1. TiFeIrAl (F-43m, #216): rSCAN calculated bandgap 0.56 eV
2. HfZrSe2Te2 (P-3m1, #164), 2 + 2 superlattice: DFT-LDA calculated bandgap 0.00 eV
3. ordered In0.5Ga0.5P (P3m1, #156), 2 + 2 superlattice: GLLB-SC calculated bandgap 1.41 eV; vs experiment: In0.5Ga0.5P (phase not stated): band gap = 1.83 eV (p-type layer in tandem cell)
4. SnO2 (P42/nmc, #137): r2SCAN meta-GGA (remark: doubtful: two programs disagree under PBEsol) calculated bandgap 1.66 eV; vs experiment: SnO2 (P42/mnm): band gap = 3.6 eV (n-type)
5. Pd2TeSeS2 (P21, #4), 4 + 4 superlattice: DFT (PBEsol) calculated bandgap 0.00 eV
6. YBiIn2O6 (P-6m2, #187), 2 + 2 superlattice: evGW0@PBEsol calculated bandgap 2.06 eV
7. AgScS2 (I-42d, #122): HSE06 hybrid DFT calculated bandgap 2.87 eV
8. ZrTiGe2O8 (P2/c, #13), 2 + 2 superlattice: GW (G₀W₀@r2SCAN) calculated bandgap 4.79 eV
9. ordered InSe0.5S0.5, 2D form, two layers, turned 180°, S over Se: DFT-LDA calculated bandgap 1.33 eV
10. CsGeClBr2 (P4mm, #99): r2SCAN meta-GGA calculated bandgap 0.72 eV
11. LaAuInGa2 (Imm2, #44): HISS calculated bandgap 0.00 eV
12. LaCuHgAu (C2/m, #12), 2 + 2 superlattice: r2SCAN+SOC calculated bandgap 0.00 eV